GaAl2BN4 [Pm] by HSE06 => theoretical direct gap E$_{g}$,dir 4.128 eV, Hill-averaged shear modulus G$_{H}$ 132.0 GPa, VRH-averaged elastic modulus E 333.4 GPa, ν (Hill average) 0.262, estimated Vickers hardness (empirical correlation) 19.94 GPa, longitudinal wave velocity of the polycrystalline aggregate 9.862 km/s
orthorhombic Ba$_{3}$SeTe$_{2}$ [Immm] by DD-PBE0+SOC => theoretical bandgap energy 2.46 eV
monoclinic In$_{2}$AlSb$_{3}$ [Cm] by LDA => V/N 25.0 Å^3/atom
tetragonal BSi$_{2}$P [I$\bar{4}$2d], +1.2% [100] uniaxial strain by r2SCAN => ΔE vs. the undeformed cell 1.374 meV per atom, stress along the uniaxial loading direction (positive for tension) 2.467 GPa